crystal & space group & theory & result \\
\hline
C10H16ClNO & P21 & r²SCAN+rVV10 & field gradient Vzz (O) -16.2 ×10²¹ V/m²; field gradient's asymmetry (O) 0.99; quadrupole coupling size (O) 10.0 MHz; highest NQR line (O) 2.66 MHz; field gradient Vzz (N) 2.28 ×10²¹ V/m²; field gradient's asymmetry (N) 0.94 \\
RbLiNpO3 & Cmcm & r²SCAN+U & field gradient Vzz (Rb) 5.05 ×10²¹ V/m²; field gradient's asymmetry (Rb) 0.02; quadrupole coupling size (Rb) 16.3 MHz; highest NQR line (Rb) 8.15 MHz; field gradient Vzz (Li) -0.143 ×10²¹ V/m²; field gradient's asymmetry (Li) 0.78 \\